Simulation summary

formula  space group  theory  remark  result
Fm$\bar{3}$m TiN(100) on R$\bar{3}$m RbTmS$_{2}$(10$\bar{1}$4)  -  r²SCAN+rVV10  this method failed a lab check: work of separation  interfacial work of separation 0.721 J m⁻²
Cu₂ZnGeS₄(110) [I4̄2m] with an YbHg(110) [Pm3̄m] overlayer, lattice match 2  -  r²SCAN+rVV10  this method failed a lab check: work of separation  interfacial work of separation 1.57 J m⁻²
P6/mmm LaGa$_{2}$(0001) on Pm$\bar{3}$m LaAlO$_{3}$(110)  -  r²SCAN+rVV10  -  shortest interatomic distance across the interface 2.50 Å; interface dipole 0.461 eV
hexagonal Zr$_{2}$S  P6$_{3}$/mmc  r2SCAN  -  formation energy per atom -1.23 eV/atom
Fm$\bar{3}$m Au(111) on R$\bar{3}$ La$_{4}$Ti$_{3}$O$_{12}$(0001)  -  r²SCAN+rVV10  -  shortest interatomic distance across the interface 2.77 Å; interface dipole 1.61 eV
Fm$\bar{3}$m Ag(110) on P$\bar{3}$m1 Li$_{2}$CeP$_{2}$(0001)  -  r²SCAN+rVV10  this method failed a lab check: work of separation  interfacial work of separation 1.05 J m⁻²
orthorhombic Mn$_{3}$FeGe$_{2}$  Ibam  r2SCAN  -  mass density 6.95 g/cm³; E$_{compound}$ − E$_{competing}$ phases 8 meV atom⁻¹; cohesive energy (E$_{coh}$) 3.85 eV/atom; total density of states (TDOS) at E$_{F}$ 0.70 per eV per atom
P$\bar{6}$m2 ZrTe(11$\bar{2}$0) on Fd$\bar{3}$m LiGa(111)  -  r²SCAN+rVV10  -  interfacial work of separation 1.17 J m⁻²; shortest interatomic distance across the interface 2.61 Å; Φ(film) − Φ(substrate) 0.569 eV